Calculated properties

Mg9MnO10 (Cmmm); r²SCAN+U; G-modulus 124 GPa; Young's modulus E 298 GPa
trigonal NaLiPbPt₂Ir₄B₇N₇Te₁₂ (P3); r²SCAN+rVV10; G-modulus 24 GPa; Young's modulus E 64 GPa
monoclinic Sc₆AsS₅ (C2/m); DFT-r2SCAN; G-modulus 60 GPa; Young's modulus E 150 GPa
VNiP (Pnma); DFT-r2SCAN; G-modulus 106 GPa; Young's modulus E 267 GPa
orthorhombic CuAlTe₂ (Pna2₁); r²SCAN+rVV10; G-modulus 27 GPa; Young's modulus E 69 GPa
orthorhombic ordered Ga₀.₂₅Al₀.₇₅Sb₀.₇₅As₀.₂₅ (Pmn2₁); r²SCAN+rVV10; G-modulus 35 GPa; Young's modulus E 88 GPa
BaZr9C6O6 (C2/m); DFT-r2SCAN; G-modulus 76 GPa; Young's modulus E 190 GPa
SrPb4Bi5Cu5O10Se5 (P4/n); DFT-r2SCAN; G-modulus 21 GPa; Young's modulus E 53 GPa
trigonal Ca₉Ir (P3̄m1); DFT-r2SCAN; G-modulus 8 GPa; Young's modulus E 21 GPa
SrNiRhGa2 (P4/nmm); DFT (LDA); G-modulus 35 GPa; Young's modulus E 95 GPa
monoclinic Rb₃AlO₃ (C2/m); DFT-r2SCAN; G-modulus 14 GPa; Young's modulus E 37 GPa
triclinic RhZr₂₄O₄₇ (P1); DFT-PBEsol; G-modulus 88 GPa; Young's modulus E 229 GPa
orthorhombic Sc₂ZrMoN₄ (Pmmn); DFT-r2SCAN; G-modulus 189 GPa; Young's modulus E 456 GPa
tetragonal Sc₂N (I4/m); DFT-r2SCAN; G-modulus 53 GPa; Young's modulus E 132 GPa
triclinic Cd₂CoMnSi₂O₁₀ (P1̄); DFT-r2SCAN; G-modulus 70 GPa; Young's modulus E 182 GPa
LiMg3Pd8Sn4 (Pm-3m); DFT-r2SCAN; G-modulus 39 GPa; Young's modulus E 106 GPa
Co4Ni4IrCu3 (P-3m1); DFT-r2SCAN; G-modulus 82 GPa; Young's modulus E 218 GPa
monoclinic Ca₃La₂Sb₃O₁₄ (C2/m); DFT-r2SCAN; G-modulus 79 GPa; Young's modulus E 199 GPa
triclinic Li₂Mg₅BeIn₂Te₁₀ (P1); r²SCAN+rVV10; G-modulus 14 GPa; Young's modulus E 37 GPa
trigonal Y₂Ni₃Si₆ (P3̄m1); DFT-r2SCAN; G-modulus 74 GPa; Young's modulus E 187 GPa
hexagonal CaHf₂B₆ (P6/mmm); DFT-r2SCAN; G-modulus 193 GPa; Young's modulus E 439 GPa
rhombohedral Ni₄MnGe₃O₁₂ (R3̄); r²SCAN+U; G-modulus 107 GPa; Young's modulus E 275 GPa
cubic Cs₂NaAsO₃ (P2₁3); r²SCAN+rVV10; G-modulus 6 GPa; Young's modulus E 18 GPa
rhombohedral AcBN₂ (R3̄c); r²SCAN+rVV10; G-modulus 50 GPa; Young's modulus E 133 GPa
HfHgB (P-3m1); DFT-r2SCAN; G-modulus 59 GPa; Young's modulus E 156 GPa
tetragonal Zr₁₅GeO₃₂ (I4̄2m); DFT-r2SCAN; G-modulus 39 GPa; Young's modulus E 107 GPa
monoclinic Pr₅As₂O₁₀Cl (C2/m); DFT-r2SCAN; G-modulus 39 GPa; Young's modulus E 103 GPa
NaCdInI4 (Pnma); DFT-r2SCAN; G-modulus 7 GPa; Young's modulus E 18 GPa
tetragonal Ba₆Ga₂O₉ (I4/m); DFT-r2SCAN; G-modulus 34 GPa; Young's modulus E 89 GPa
tetragonal TaNi₂Pd (I4/mmm); DFT-r2SCAN; G-modulus 95 GPa; Young's modulus E 251 GPa
hexagonal Ba₂P (P6₃/mmc); r²SCAN+rVV10; G-modulus 5 GPa; Young's modulus E 13 GPa
tetragonal K₂HgTiTe₄ (I4̄2m); r²SCAN+rVV10; G-modulus 13 GPa; Young's modulus E 33 GPa